Relaxed structures from a DFT study of an adatom of Cl on the Se face on free-standing monolayer WSSe (Janus 2H)

They can include metastable forms and reference structures, such as a clean host or a free molecule. Learned potentials proposed many of the starting structures, and made any amorphous part.

A slab (ClS36Se36W36, charge +2, net moment 1 μB), relaxed in r2SCAN+rVV10:
109
Lattice="19.4011 0 0 -9.7005 16.8018 0 0 0 19" pbc="T T F"
Cl 8.086 15.878 6.887
Se 0.01 1.894 8.861
Se 3.242 1.874 8.873
Se 6.473 1.867 8.872
Se 9.696 1.867 8.873
Se 12.927 1.873 8.874
Se 16.158 1.894 8.862
Se -1.616 4.677 8.874
Se 1.625 4.678 8.869
Se 4.851 4.668 8.871
Se 8.084 4.67 8.873
Se 11.317 4.668 8.871
Se 14.543 4.677 8.87
Se -3.23 7.469 8.871
Se -0.002 7.47 8.871
Se 3.234 7.471 8.872
Se 6.47 7.463 8.872
Se 9.699 7.463 8.872
Se 12.935 7.47 8.872
Se -4.85 10.265 8.871
Se -1.616 10.271 8.874
Se 1.618 10.265 8.872
Se 4.842 10.257 8.872
Se 8.084 10.261 8.871
Se 11.326 10.257 8.871
Se 6.451 13.043 8.863
Se 9.717 13.043 8.862
Se -6.46 13.067 8.872
Se -3.229 13.066 8.873
Se -0.003 13.066 8.874
Se 3.228 13.067 8.873
Se -8.052 15.863 8.864
Se -4.839 15.866 8.869
Se -1.616 15.872 8.872
Se 1.607 15.866 8.87
Se 4.82 15.863 8.865
Se 8.084 15.87 9.071
W 0.069 0.039 10.571
W 3.247 0.001 10.57
W 6.465 -0.001 10.572
W 9.703 -0.002 10.573
W 12.922 0 10.571
W 16.099 0.039 10.572
W -1.616 2.801 10.569
W 1.614 2.81 10.57
W 4.86 2.801 10.572
W 8.084 2.809 10.573
W 11.309 2.801 10.573
W 14.555 2.81 10.57
W 0.01 5.602 10.571
W 3.238 5.609 10.572
W 6.463 5.597 10.573
W 9.706 5.597 10.573
W 12.931 5.609 10.573
W 16.158 5.602 10.571
W -4.844 8.398 10.572
W -1.616 8.408 10.573
W 1.612 8.398 10.572
W 4.856 8.393 10.573
W 8.084 8.402 10.572
W 11.313 8.393 10.573
W -6.465 11.203 10.571
W -3.239 11.197 10.573
W 0.007 11.197 10.574
W 3.232 11.203 10.572
W 6.457 11.192 10.571
W 9.711 11.192 10.57
W 8.084 13.927 10.572
W -4.842 14.001 10.571
W -1.616 14.01 10.573
W 1.61 14.001 10.572
W 4.855 13.999 10.57
W 11.313 13.999 10.569
S 0.007 1.882 12.113
S 3.237 1.872 12.099
S 6.472 1.867 12.105
S 9.696 1.867 12.105
S 12.932 1.872 12.1
S 16.162 1.882 12.113
S -1.616 4.67 12.097
S 1.624 4.671 12.103
S 4.85 4.666 12.106
S 8.084 4.672 12.105
S 11.319 4.666 12.106
S 14.545 4.671 12.104
S -3.23 7.466 12.104
S -0.002 7.466 12.104
S 3.234 7.471 12.105
S 6.471 7.464 12.105
S 9.697 7.464 12.105
S 12.935 7.471 12.105
S -4.853 10.265 12.104
S -1.616 10.272 12.104
S 1.62 10.265 12.105
S 4.846 10.26 12.103
S 8.084 10.267 12.101
S 11.323 10.26 12.102
S -6.466 13.071 12.099
S -3.23 13.067 12.103
S -0.003 13.067 12.104
S 3.234 13.071 12.1
S 6.461 13.05 12.113
S 9.708 13.051 12.112
S -8.063 15.867 12.11
S -4.846 15.867 12.105
S -1.616 15.873 12.105
S 1.614 15.867 12.106
S 4.831 15.867 12.111
S 8.085 15.871 12.058

A slab (ClS36Se36W36, charge +1), relaxed in r2SCAN+rVV10:
109
Lattice="19.4011 0 0 -9.7005 16.8018 0 0 0 19" pbc="T T F"
Cl 8.079 15.864 6.876
Se 0.012 1.895 8.88
Se 3.242 1.871 8.888
Se 6.47 1.869 8.887
Se 9.698 1.869 8.887
Se 12.927 1.871 8.888
Se 16.157 1.895 8.88
Se -1.616 4.676 8.887
Se 1.623 4.679 8.885
Se 4.854 4.669 8.887
Se 8.084 4.667 8.888
Se 11.315 4.669 8.887
Se 14.546 4.679 8.885
Se -3.233 7.471 8.887
Se 0 7.471 8.887
Se 3.234 7.467 8.887
Se 6.468 7.464 8.887
Se 9.701 7.464 8.887
Se 12.935 7.468 8.887
Se -4.847 10.266 8.887
Se -1.616 10.268 8.889
Se 1.614 10.266 8.887
Se 4.843 10.257 8.885
Se 8.084 10.259 8.888
Se 11.326 10.257 8.885
Se 6.449 13.044 8.88
Se 9.72 13.044 8.88
Se -6.459 13.064 8.888
Se -3.23 13.066 8.887
Se -0.002 13.066 8.887
Se 3.227 13.064 8.888
Se -8.053 15.864 8.88
Se -4.837 15.867 8.885
Se -1.616 15.868 8.887
Se 1.604 15.867 8.885
Se 4.821 15.864 8.88
Se 8.084 15.868 9.084
W 0.061 0.035 10.586
W 6.471 0.003 10.587
W 9.697 0.003 10.587
W 16.108 0.035 10.586
W -1.616 2.801 10.583
W 1.62 2.813 10.585
W 4.855 2.803 10.587
W 8.084 2.801 10.588
W 11.313 2.803 10.587
W 14.549 2.813 10.585
W -3.236 5.605 10.585
W 0.004 5.605 10.585
W 3.238 5.602 10.587
W 6.468 5.6 10.588
W 9.701 5.6 10.588
W 12.931 5.603 10.587
W -4.85 8.401 10.587
W -1.616 8.401 10.587
W 1.617 8.401 10.587
W 4.851 8.396 10.587
W 8.084 8.396 10.587
W 11.317 8.396 10.587
W -6.465 11.196 10.586
W -3.233 11.201 10.587
W 0.001 11.201 10.587
W 3.233 11.196 10.586
W 6.458 11.193 10.585
W 9.711 11.193 10.585
W 8.084 13.932 10.587
W -8.083 14.001 10.584
W -4.844 14.003 10.586
W -1.616 14.002 10.587
W 1.612 14.003 10.586
W 4.85 14.001 10.584
W -6.454 16.798 10.585
W 3.222 16.798 10.585
S 0.009 1.883 12.123
S 3.237 1.869 12.113
S 6.469 1.869 12.119
S 9.7 1.869 12.119
S 12.931 1.869 12.113
S 16.16 1.883 12.123
S -1.616 4.668 12.111
S 1.621 4.674 12.116
S 4.853 4.668 12.119
S 8.084 4.667 12.118
S 11.316 4.668 12.119
S 14.548 4.674 12.117
S -3.233 7.469 12.118
S 0.001 7.469 12.118
S 3.235 7.467 12.118
S 6.468 7.465 12.119
S 9.701 7.465 12.119
S 12.934 7.467 12.118
S -4.849 10.267 12.118
S -1.616 10.268 12.117
S 1.617 10.267 12.118
S 4.847 10.261 12.117
S 8.084 10.264 12.113
S 11.322 10.261 12.117
S -6.465 13.068 12.112
S -3.232 13.068 12.118
S -0.001 13.068 12.118
S 3.233 13.067 12.112
S 6.458 13.053 12.124
S 9.711 13.053 12.124
S -8.066 15.868 12.123
S -4.842 15.868 12.117
S -1.616 15.869 12.118
S 1.61 15.869 12.117
S 4.833 15.868 12.124
S 8.084 15.869 12.084

A slab (ClS36Se36W36, charge +1), relaxed in r2SCAN+rVV10:
109
Lattice="19.4011 0 0 -9.7005 16.8018 0 0 0 19" pbc="T T F"
Cl 17.788 0.933 6.707
Se -1.616 4.665 9.046
Se -4.851 10.267 9.05
Se -1.616 10.269 9.046
Se 1.619 10.267 9.05
Se -3.232 13.069 9.046
Se 0.001 13.069 9.046
Se -8.085 15.87 9.046
Se 4.854 15.871 9.046
Se 0.003 1.869 9.054
Se 3.228 1.871 9.065
Se 6.466 1.87 9.057
Se 9.704 1.87 9.057
Se 12.942 1.871 9.066
Se 16.166 1.868 9.054
Se 1.617 4.66 9.066
Se 4.851 4.667 9.062
Se 8.085 4.669 9.058
Se 11.319 4.667 9.062
Se 14.552 4.66 9.066
Se -3.234 7.466 9.053
Se 0.002 7.466 9.052
Se 3.236 7.465 9.056
Se 6.469 7.467 9.058
Se 9.701 7.468 9.058
Se 12.934 7.465 9.057
Se 4.855 10.269 9.057
Se 8.085 10.269 9.062
Se 11.315 10.269 9.057
Se -6.468 13.069 9.053
Se 3.237 13.069 9.053
Se 6.474 13.073 9.066
Se 9.695 13.073 9.066
Se -4.85 15.871 9.053
Se -1.616 15.871 9.05
Se 1.619 15.871 9.053
Se 8.085 15.867 9.054
W 16.18 0.007 10.747
W 19.391 0.008 10.746
W 17.785 2.788 10.746
W -1.616 8.403 10.748
W -3.23 11.203 10.746
W -0.001 11.203 10.746
W -4.847 14.001 10.749
W -1.616 14 10.746
W 1.616 14.001 10.748
W 6.471 0.002 10.751
W 9.699 0.002 10.751
W 1.625 2.804 10.78
W 4.849 2.801 10.76
W 8.085 2.799 10.756
W 11.321 2.8 10.761
W 14.545 2.805 10.78
W -3.224 5.599 10.753
W -0.008 5.599 10.753
W 3.233 5.599 10.76
W 6.471 5.602 10.758
W 9.699 5.603 10.758
W 12.937 5.599 10.761
W -4.852 8.403 10.751
W 1.621 8.403 10.751
W 4.85 8.402 10.755
W 8.085 8.399 10.758
W 11.32 8.402 10.756
W -6.466 11.199 10.751
W 3.234 11.199 10.751
W 6.469 11.204 10.76
W 9.701 11.204 10.76
W -8.08 14.011 10.753
W 4.849 14.011 10.753
W 8.084 13.994 10.78
W -6.473 16.796 10.753
W 3.241 16.796 10.753
S -0.008 1.863 12.292
S 3.24 1.864 12.293
S 6.471 1.863 12.285
S 9.698 1.864 12.285
S 12.931 1.864 12.293
S 16.177 1.862 12.293
S -1.616 4.666 12.279
S 1.617 4.673 12.292
S 4.853 4.669 12.288
S 8.085 4.668 12.288
S 11.316 4.669 12.289
S 14.553 4.674 12.293
S -3.229 7.469 12.278
S -0.002 7.469 12.278
S 3.233 7.473 12.285
S 6.468 7.468 12.288
S 9.701 7.468 12.288
S 12.937 7.473 12.285
S -4.847 10.27 12.279
S -1.616 10.272 12.278
S 1.616 10.269 12.278
S 4.846 10.268 12.285
S 8.085 10.266 12.288
S 11.323 10.267 12.285
S -6.463 13.071 12.278
S -3.229 13.066 12.278
S -0.003 13.067 12.278
S 3.232 13.071 12.278
S 6.463 13.066 12.293
S 9.707 13.067 12.293
S -8.085 15.87 12.28
S -4.85 15.866 12.278
S -1.616 15.867 12.279
S 1.618 15.865 12.278
S 4.853 15.87 12.28
S 8.085 15.879 12.293

A slab (ClS36Se36W36, net moment 1 μB), relaxed in r2SCAN+rVV10:
109
Lattice="19.4011 0 0 -9.7005 16.8018 0 0 0 19" pbc="T T F"
Cl 17.784 0.939 6.647
Se 0.004 1.868 9.114
Se 3.229 1.87 9.125
Se 6.466 1.869 9.12
Se 9.703 1.869 9.12
Se 12.94 1.87 9.125
Se 16.166 1.87 9.114
Se -1.616 4.664 9.111
Se 1.617 4.661 9.125
Se 4.85 4.667 9.124
Se 8.084 4.668 9.122
Se 11.319 4.667 9.124
Se 14.552 4.661 9.125
Se -3.234 7.465 9.116
Se 0.001 7.465 9.116
Se 3.235 7.465 9.12
Se 6.468 7.468 9.122
Se 9.7 7.468 9.122
Se 12.933 7.465 9.12
Se -4.851 10.267 9.115
Se -1.616 10.268 9.112
Se 1.619 10.267 9.115
Se 4.853 10.269 9.12
Se 8.084 10.27 9.124
Se 11.315 10.269 9.12
Se -6.469 13.069 9.116
Se -3.233 13.069 9.112
Se 0.001 13.069 9.112
Se 3.237 13.069 9.116
Se 6.473 13.072 9.125
Se 9.696 13.072 9.125
Se -8.086 15.87 9.111
Se -4.851 15.87 9.116
Se -1.616 15.871 9.115
Se 1.619 15.871 9.116
Se 4.854 15.871 9.111
Se 8.085 15.865 9.115
W 6.468 0.001 10.815
W 9.701 0 10.814
W 16.176 0.005 10.809
W 19.395 0.005 10.809
W 1.62 2.802 10.834
W 4.85 2.8 10.822
W 8.084 2.8 10.819
W 11.319 2.8 10.821
W 14.549 2.802 10.834
W 17.786 2.792 10.809
W -3.228 5.598 10.815
W -0.004 5.599 10.815
W 3.233 5.601 10.822
W 6.468 5.602 10.821
W 9.701 5.601 10.821
W 12.936 5.601 10.821
W -4.85 8.401 10.814
W -1.616 8.403 10.812
W 1.617 8.402 10.814
W 4.85 8.402 10.818
W 8.084 8.401 10.821
W 11.318 8.402 10.818
W -6.466 11.201 10.814
W -3.232 11.202 10.81
W 0 11.202 10.81
W 3.233 11.202 10.814
W 6.467 11.203 10.821
W 9.701 11.203 10.821
W -8.082 14.007 10.816
W -4.848 14.001 10.812
W -1.616 14.002 10.81
W 1.616 14.001 10.812
W 4.85 14.007 10.815
W 8.084 13.999 10.834
W -6.471 16.799 10.815
W 3.239 16.799 10.815
S 6.469 1.864 12.348
S 9.7 1.864 12.348
S -1.616 4.664 12.342
S -3.231 7.468 12.342
S -0.002 7.468 12.342
S 3.232 7.471 12.348
S 6.467 7.469 12.35
S 9.701 7.468 12.35
S 12.936 7.471 12.348
S -4.848 10.269 12.342
S -1.616 10.27 12.341
S 1.615 10.269 12.343
S 4.847 10.269 12.348
S 11.321 10.268 12.348
S -6.464 13.07 12.343
S -3.231 13.067 12.341
S -0.001 13.068 12.341
S 3.232 13.071 12.342
S -8.085 15.87 12.343
S -4.85 15.866 12.343
S -1.616 15.867 12.343
S 1.619 15.866 12.342
S 4.854 15.87 12.342
S -0.005 1.864 12.352
S 3.237 1.863 12.353
S 12.933 1.863 12.353
S 16.176 1.863 12.351
S 1.615 4.672 12.353
S 4.851 4.668 12.351
S 8.084 4.667 12.35
S 11.317 4.668 12.35
S 14.553 4.671 12.353
S 8.084 10.268 12.35
S 6.463 13.068 12.353
S 9.706 13.068 12.353
S 8.085 15.877 12.352

A slab (ClS36Se36W36, charge +1), relaxed in HSE06:
109
Lattice="19.3317 0 0 -9.6658 16.7417 0 0 0 19" pbc="T T F"
Cl 17.724 0.933 6.723
Se 0.002 1.862 9.037
Se 6.443 1.863 9.045
Se 9.667 1.863 9.045
Se 16.107 1.861 9.036
Se -1.611 4.653 9.032
Se 8.055 4.652 9.046
Se -3.223 7.438 9.043
Se 0.001 7.439 9.042
Se 3.224 7.438 9.045
Se 6.446 7.439 9.046
Se 9.664 7.44 9.046
Se 12.886 7.438 9.045
Se -4.835 10.23 9.039
Se -1.611 10.233 9.035
Se 1.614 10.229 9.039
Se 4.836 10.231 9.045
Se 11.274 10.231 9.045
Se -6.446 13.021 9.043
Se -3.22 13.02 9.035
Se -0.001 13.02 9.035
Se 3.225 13.021 9.043
Se -8.053 15.81 9.032
Se -4.834 15.814 9.043
Se -1.611 15.814 9.039
Se 1.612 15.813 9.042
Se 4.831 15.81 9.031
Se 8.056 15.809 9.036
Se 3.216 1.866 9.053
Se 12.895 1.866 9.053
Se 1.613 4.641 9.053
Se 14.497 4.642 9.052
Se 4.833 4.65 9.052
Se 11.277 4.65 9.051
Se 8.055 10.231 9.052
Se 6.452 13.024 9.053
Se 9.657 13.024 9.053
W 6.445 0.001 10.736
W 9.665 0.002 10.735
W 16.116 0.003 10.724
W 19.326 0.004 10.725
W 4.833 2.788 10.745
W 8.055 2.791 10.74
W 11.277 2.788 10.744
W 17.72 2.783 10.725
W -3.215 5.574 10.736
W -0.007 5.575 10.736
W 3.22 5.581 10.745
W 6.446 5.581 10.743
W 9.664 5.582 10.743
W 12.89 5.581 10.744
W -4.835 8.371 10.736
W -1.611 8.376 10.733
W 1.613 8.371 10.736
W 4.834 8.37 10.74
W 8.055 8.369 10.743
W 11.277 8.37 10.74
W -6.445 11.159 10.736
W -3.222 11.161 10.731
W 0 11.161 10.731
W 3.222 11.159 10.736
W 6.442 11.162 10.745
W 9.668 11.163 10.744
W -4.828 13.949 10.733
W 1.607 13.949 10.733
W -8.056 13.96 10.736
W -1.611 13.951 10.731
W 4.835 13.961 10.736
W -6.452 16.739 10.736
W 3.23 16.738 10.736
W 1.62 2.794 10.764
W 14.492 2.796 10.764
W 8.054 13.942 10.764
S -0.012 1.854 12.267
S 3.227 1.859 12.277
S 6.449 1.856 12.268
S 9.662 1.856 12.267
S 12.884 1.859 12.275
S 16.121 1.853 12.267
S -1.611 4.65 12.261
S 1.612 4.655 12.276
S 4.835 4.651 12.269
S 8.055 4.651 12.27
S 11.276 4.651 12.269
S 14.497 4.656 12.276
S -3.218 7.44 12.259
S -0.004 7.44 12.259
S 3.221 7.446 12.268
S 6.445 7.44 12.27
S 9.665 7.44 12.27
S 12.889 7.446 12.267
S -4.832 10.231 12.261
S -1.611 10.236 12.261
S 1.611 10.231 12.261
S 4.827 10.229 12.268
S 8.055 10.229 12.269
S 11.282 10.229 12.268
S -6.442 13.025 12.259
S -3.217 13.018 12.261
S -0.004 13.019 12.261
S 3.221 13.025 12.259
S 6.44 13.018 12.276
S 9.669 13.018 12.276
S -8.055 15.812 12.261
S -4.835 15.809 12.259
S -1.61 15.811 12.261
S 1.614 15.808 12.259
S 4.834 15.812 12.261
S 8.055 15.825 12.267

A slab (ClS36Se36W36, charge +1), relaxed in HSE06:
109
Lattice="19.3317 0 0 -9.6658 16.7417 0 0 0 19" pbc="T T F"
Cl 8.062 15.808 6.902
Se 0.014 1.893 8.859
Se 3.232 1.866 8.87
Se 6.447 1.862 8.869
Se 9.662 1.862 8.869
Se 12.878 1.866 8.87
Se 16.095 1.893 8.859
Se -1.611 4.659 8.871
Se 1.617 4.664 8.867
Se 4.836 4.652 8.869
Se 8.055 4.65 8.871
Se 11.273 4.652 8.869
Se 14.492 4.664 8.867
Se -3.222 7.444 8.869
Se 0 7.444 8.869
Se 3.222 7.441 8.87
Se 6.444 7.437 8.87
Se 9.666 7.437 8.87
Se 12.888 7.441 8.87
Se -4.83 10.229 8.869
Se -1.611 10.231 8.871
Se 1.608 10.229 8.869
Se 4.825 10.219 8.867
Se 8.055 10.219 8.87
Se 11.285 10.219 8.867
Se -6.436 13.017 8.871
Se -3.219 13.019 8.869
Se -0.003 13.019 8.869
Se 3.214 13.017 8.871
Se 6.423 12.992 8.86
Se 9.687 12.992 8.859
Se -8.019 15.807 8.859
Se -4.818 15.81 8.867
Se -1.611 15.811 8.87
Se 1.596 15.81 8.867
Se 4.797 15.807 8.859
Se 8.056 15.811 9.065
W 0.07 0.04 10.56
W 6.448 0.002 10.565
W 9.662 0.002 10.565
W 16.04 0.04 10.56
W -1.611 2.788 10.56
W 1.615 2.804 10.562
W 4.838 2.793 10.564
W 8.055 2.791 10.565
W 11.271 2.793 10.564
W 14.495 2.804 10.562
W 0.004 5.584 10.564
W 3.226 5.582 10.565
W 6.445 5.58 10.566
W 9.665 5.58 10.566
W 12.884 5.582 10.565
W 16.106 5.584 10.564
W -4.833 8.371 10.565
W -1.611 8.371 10.566
W 1.611 8.371 10.565
W 4.833 8.366 10.565
W 8.055 8.364 10.565
W 11.276 8.366 10.565
W -3.222 11.161 10.566
W 0 11.161 10.566
W 3.22 11.155 10.564
W 6.434 11.151 10.562
W 9.676 11.151 10.562
W 12.889 11.155 10.564
W 8.055 13.871 10.561
W -8.056 13.952 10.561
W -4.828 13.953 10.564
W -1.611 13.951 10.565
W 1.605 13.953 10.564
W 4.834 13.952 10.561
W -6.43 16.738 10.562
W 3.208 16.738 10.562
S 8.055 15.812 12.035
S 0.011 1.877 12.097
S 3.226 1.863 12.087
S 6.446 1.862 12.093
S 9.664 1.862 12.093
S 12.883 1.862 12.087
S 16.098 1.877 12.097
S -1.611 4.65 12.085
S 1.615 4.657 12.092
S 4.835 4.651 12.093
S 8.055 4.65 12.093
S 11.274 4.651 12.093
S 14.494 4.657 12.092
S -3.222 7.441 12.093
S 0 7.441 12.093
S 3.222 7.44 12.093
S 6.444 7.438 12.094
S 9.665 7.438 12.094
S 12.888 7.44 12.093
S -4.832 10.23 12.093
S -1.611 10.231 12.092
S 1.61 10.23 12.093
S 4.829 10.224 12.092
S 8.055 10.226 12.087
S 11.281 10.224 12.092
S -6.444 13.021 12.085
S -3.221 13.021 12.093
S -0.001 13.021 12.093
S 3.222 13.021 12.086
S 6.435 13.003 12.098
S 9.675 13.003 12.098
S -8.034 15.813 12.097
S -4.825 15.812 12.092
S -1.611 15.811 12.092
S 1.603 15.812 12.092
S 4.813 15.813 12.097

A slab (ClS36Se36W36, net moment 1 μB), relaxed in HSE06:
109
Lattice="19.3317 0 0 -9.6658 16.7417 0 0 0 19" pbc="T T F"
Cl 8.265 15.666 6.625
Se 0.006 1.865 9.148
Se 16.11 1.867 9.149
Se 6.443 13.014 9.148
Se 9.676 13.012 9.148
Se -8.042 15.808 9.148
Se 4.828 15.808 9.149
Se 3.226 1.858 9.154
Se 6.448 1.858 9.154
Se 9.669 1.859 9.154
Se 12.89 1.859 9.154
Se 4.837 4.648 9.154
Se 8.058 4.649 9.155
Se 11.28 4.649 9.154
Se -1.607 4.65 9.152
Se 1.616 4.651 9.152
Se 14.501 4.651 9.153
Se -3.218 7.439 9.153
Se 0.004 7.439 9.153
Se 3.226 7.439 9.153
Se 6.448 7.438 9.154
Se 9.669 7.439 9.154
Se 12.891 7.439 9.154
Se -4.829 10.229 9.153
Se -1.607 10.229 9.153
Se 1.614 10.229 9.152
Se 4.835 10.227 9.152
Se 8.059 10.228 9.154
Se 11.282 10.227 9.153
Se -6.438 13.018 9.153
Se -3.218 13.019 9.153
Se 0.003 13.019 9.153
Se 3.224 13.018 9.152
Se -4.827 15.809 9.153
Se -1.608 15.81 9.154
Se 1.612 15.809 9.153
Se 8.061 15.808 9.199
W 0.016 0.003 10.844
W 16.1 0.005 10.846
W -1.607 2.788 10.845
W 1.614 2.79 10.846
W 4.837 2.788 10.848
W 8.058 2.788 10.848
W 11.28 2.789 10.848
W 14.502 2.791 10.847
W -3.219 5.579 10.847
W 0.004 5.579 10.846
W 3.226 5.579 10.847
W 6.447 5.579 10.848
W 9.669 5.579 10.848
W 12.891 5.579 10.848
W -4.829 8.369 10.847
W -1.607 8.369 10.847
W 1.615 8.369 10.847
W 4.837 8.368 10.847
W 8.058 8.369 10.848
W 11.281 8.368 10.848
W -6.439 11.158 10.847
W -3.218 11.159 10.847
W 0.004 11.159 10.847
W 3.225 11.158 10.846
W 6.445 11.159 10.846
W 9.672 11.159 10.847
W -8.051 13.949 10.845
W -4.828 13.949 10.847
W -1.607 13.949 10.847
W 1.614 13.949 10.846
W 4.837 13.95 10.844
W 8.06 13.936 10.844
W -6.438 16.737 10.847
W -3.218 16.74 10.848
W 0.003 16.74 10.848
W 3.223 16.738 10.847
S 0.004 1.86 12.373
S 3.225 1.858 12.372
S 6.447 1.858 12.374
S 9.669 1.858 12.374
S 12.892 1.858 12.373
S 16.112 1.861 12.374
S -1.607 4.648 12.371
S 1.615 4.65 12.373
S 4.836 4.648 12.374
S 8.058 4.649 12.374
S 11.28 4.649 12.374
S 14.502 4.65 12.373
S -3.218 7.439 12.373
S 0.004 7.439 12.373
S 3.225 7.439 12.373
S 6.447 7.439 12.374
S 9.669 7.439 12.374
S 12.892 7.439 12.374
S -4.829 10.229 12.374
S -1.607 10.229 12.373
S 1.615 10.229 12.373
S 4.836 10.229 12.372
S 8.058 10.23 12.372
S 11.282 10.228 12.374
S -6.44 13.019 12.372
S -3.218 13.019 12.374
S 0.004 13.019 12.373
S 3.226 13.019 12.371
S 6.446 13.018 12.372
S 9.672 13.018 12.374
S -8.049 15.808 12.375
S -4.828 15.809 12.374
S -1.607 15.809 12.374
S 1.613 15.809 12.373
S 4.834 15.809 12.374
S 8.059 15.81 12.368

A slab (ClS36Se36W36, net moment 1 μB), relaxed in HSE06:
109
Lattice="19.3317 0 0 -9.6658 16.7417 0 0 0 19" pbc="T T F"
Cl 17.729 0.934 6.633
Se 0.002 1.861 9.135
Se 3.218 1.863 9.147
Se 6.443 1.862 9.144
Se 9.667 1.862 9.144
Se 12.892 1.863 9.147
Se 16.108 1.861 9.135
Se 1.612 4.645 9.147
Se 4.833 4.65 9.148
Se 11.278 4.65 9.148
Se 14.499 4.645 9.147
Se -1.611 4.65 9.133
Se 8.055 4.651 9.146
Se -3.222 7.44 9.141
Se 0.001 7.44 9.141
Se 3.223 7.439 9.144
Se 6.445 7.44 9.146
Se 9.665 7.44 9.146
Se 12.887 7.439 9.144
Se -4.834 10.23 9.14
Se -1.611 10.231 9.138
Se 1.613 10.23 9.14
Se 4.835 10.231 9.144
Se 8.055 10.232 9.148
Se 11.275 10.231 9.144
Se -6.445 13.021 9.141
Se -3.221 13.021 9.138
Se 0 13.021 9.138
Se 3.223 13.021 9.141
Se 6.448 13.023 9.147
Se 9.662 13.023 9.147
Se -8.054 15.811 9.133
Se -4.833 15.813 9.141
Se -1.611 15.813 9.14
Se 1.612 15.813 9.141
Se 4.833 15.811 9.133
Se 8.055 15.809 9.135
W 6.444 0 10.835
W 9.666 0 10.835
W 16.116 0.003 10.825
W 19.326 0.003 10.825
W 1.614 2.792 10.849
W 4.833 2.789 10.84
W 8.055 2.79 10.838
W 11.278 2.789 10.84
W 14.496 2.792 10.849
W 17.721 2.783 10.825
W -3.217 5.578 10.834
W -0.004 5.578 10.834
W 3.221 5.581 10.84
W 6.445 5.581 10.84
W 9.666 5.581 10.84
W 12.89 5.581 10.84
W -4.833 8.371 10.835
W -1.611 8.373 10.833
W 1.612 8.371 10.835
W 4.833 8.371 10.838
W 8.055 8.37 10.84
W 11.277 8.371 10.838
W -6.444 11.161 10.835
W -3.221 11.161 10.832
W 0 11.161 10.832
W 3.222 11.161 10.835
W 6.443 11.162 10.84
W 9.667 11.162 10.84
W 8.055 13.948 10.849
W -8.055 13.956 10.834
W -4.831 13.95 10.833
W -1.611 13.951 10.832
W 1.61 13.95 10.833
W 4.833 13.956 10.834
W -6.448 16.739 10.834
W 3.227 16.739 10.834
S -0.007 1.856 12.362
S 3.223 1.857 12.367
S 6.445 1.858 12.364
S 9.665 1.858 12.364
S 12.887 1.857 12.367
S 16.117 1.856 12.362
S -1.611 4.647 12.357
S 8.055 4.65 12.366
S 1.609 4.653 12.367
S 4.833 4.65 12.366
S 11.277 4.65 12.366
S 14.501 4.653 12.367
S -3.219 7.44 12.359
S -0.002 7.44 12.359
S 3.221 7.443 12.364
S 6.444 7.441 12.366
S 9.667 7.441 12.366
S 12.89 7.443 12.364
S -4.832 10.231 12.36
S -1.611 10.232 12.359
S 1.61 10.231 12.36
S 4.831 10.231 12.364
S 8.055 10.231 12.366
S 11.28 10.231 12.364
S -6.443 13.023 12.359
S -3.22 13.02 12.359
S -0.001 13.02 12.359
S 3.222 13.023 12.359
S 6.441 13.022 12.367
S 9.669 13.022 12.367
S -8.058 15.813 12.357
S -4.834 15.81 12.359
S -1.611 15.81 12.36
S 1.613 15.81 12.359
S 4.836 15.813 12.357
S 8.055 15.82 12.363

A slab (ClS36Se36W36, charge -1), relaxed in r2SCAN+rVV10:
109
Lattice="19.4011 0 0 -9.7005 16.8018 0 0 0 19" pbc="T T F"
Cl 17.792 0.929 6.619
Se 0.003 1.868 9.123
Se 16.167 1.869 9.124
Se -1.617 4.661 9.138
Se -3.234 7.463 9.146
Se 0 7.464 9.146
Se -4.852 10.266 9.147
Se -1.616 10.267 9.144
Se 1.619 10.267 9.147
Se -6.469 13.069 9.146
Se -3.233 13.068 9.144
Se 0.002 13.068 9.144
Se 3.237 13.07 9.146
Se -8.088 15.872 9.138
Se -4.852 15.87 9.146
Se -1.616 15.87 9.147
Se 1.62 15.871 9.146
Se 4.856 15.872 9.138
Se 8.085 15.867 9.123
Se 3.227 1.87 9.152
Se 6.466 1.869 9.152
Se 9.704 1.869 9.152
Se 12.943 1.87 9.152
Se 1.616 4.659 9.152
Se 4.85 4.666 9.155
Se 8.085 4.668 9.155
Se 11.319 4.666 9.156
Se 14.553 4.658 9.153
Se 3.234 7.464 9.151
Se 6.468 7.467 9.155
Se 9.7 7.467 9.155
Se 12.934 7.464 9.151
Se 4.853 10.269 9.151
Se 8.083 10.27 9.155
Se 11.314 10.269 9.152
Se 6.474 13.074 9.153
Se 9.695 13.074 9.153
W 3.231 -0.001 10.843
W 6.467 -0.001 10.846
W 9.702 -0.001 10.846
W 12.938 -0.001 10.843
W 16.178 0.005 10.829
W 19.393 0.005 10.829
W 8.085 2.799 10.85
W 17.786 2.79 10.829
W -3.231 5.597 10.843
W -0.002 5.598 10.843
W -4.849 8.4 10.845
W -1.616 8.4 10.842
W 1.615 8.4 10.845
W 4.849 8.402 10.85
W 11.319 8.402 10.85
W -6.466 11.203 10.845
W -3.233 11.201 10.842
W 0 11.201 10.842
W 3.233 11.203 10.845
W -8.084 14.004 10.843
W -4.849 14.001 10.842
W -1.616 14.001 10.842
W 1.618 14.002 10.842
W 4.851 14.005 10.843
W 1.612 2.797 10.858
W 4.85 2.798 10.851
W 11.32 2.798 10.851
W 14.558 2.797 10.858
W 3.232 5.599 10.851
W 6.467 5.6 10.852
W 9.702 5.6 10.852
W 12.937 5.6 10.851
W 8.084 8.402 10.852
W 6.466 11.204 10.851
W 9.701 11.204 10.851
W 8.084 14.01 10.858
S -0.008 1.862 12.374
S 3.233 1.861 12.38
S 6.468 1.863 12.378
S 9.702 1.863 12.378
S 12.936 1.86 12.38
S 16.178 1.861 12.374
S -1.616 4.658 12.367
S 1.611 4.669 12.379
S 4.849 4.666 12.38
S 8.084 4.666 12.381
S 11.32 4.666 12.38
S 14.557 4.669 12.38
S -3.23 7.466 12.372
S -0.003 7.466 12.372
S 3.23 7.469 12.378
S 6.466 7.469 12.38
S 9.702 7.469 12.38
S 12.938 7.469 12.378
S -4.848 10.269 12.373
S -1.616 10.268 12.371
S 1.615 10.269 12.373
S 4.847 10.27 12.378
S 8.083 10.271 12.38
S 11.32 10.27 12.378
S -6.465 13.071 12.373
S -3.232 13.068 12.371
S 0.001 13.068 12.371
S 3.234 13.071 12.373
S 6.463 13.073 12.379
S 9.706 13.073 12.379
S -8.091 15.873 12.367
S -4.852 15.866 12.372
S -1.616 15.866 12.374
S 1.62 15.866 12.373
S 4.86 15.873 12.367
S 8.084 15.88 12.374
